DFT results

Calculations on Zn substituting for Pd (site 2 of 5) in MnPd14Ga (P4/mmm) (1 in 28) with GGA-PBEsol yield a N(E) within ~0.4 eV of E_F of 1.090 states/eV per atom, a spin polarization near E_F of 0.27 % and a largest atomic spin magnetic moment of 3.937 μ_B. Calculations on the point defect Hf_Y in Mg3Y3Pt2Al (P31m, no. 157) (1 in 9) with MS-B86bl yield a N(E) within ~0.4 eV of E_F of 0.644 states/eV per atom. Calculations on the point defect Pt_Ni^{0} (site 2 of 2) in PtNi2Ga (I-4m2, no. 119) (32-atom cell) with r2SCAN+rVV10 yield a N(E) within ~0.4 eV of E_F of 1.097 states/eV per atom. Calculations on the point defect Ga_Ti (11-fold site) in titanium (Ti) (P6/mmm, no. 191) (1 in 36) with HISS yield a N(E) within ~0.4 eV of E_F of 0.527 states/eV per atom.